First-principles data

## SiO2/Si(001) stack, Si atom (bonded to 5 O at 1.65 to 1.81 Å; 1.8 Å from the defect's centre; 3.6 Å into the amorphous SiO2 from the interface) at an O dangling bond (backed by one Si) (charge -1; 4.0 Å into the amorphous SiO2 from the interface) in a stack
PBEsol ΔSCF on HSE06 geometries results
remark: atoms' shifts narrowly missed their lab check; one small model of the interface; the frozen core made Si's shifts 12% too large in test molecules; includes this model's interface dipole
core-level Si 2p binding-energy shift (relative to the mean line inside the Si without the defect): 2.78 eV
initial-state part of the Si 2p shift (relative to the mean line inside the Si without the defect): 0.71 eV
final-state (screening) part of the Si 2p shift (relative to the mean line inside the Si without the defect): 2.07 eV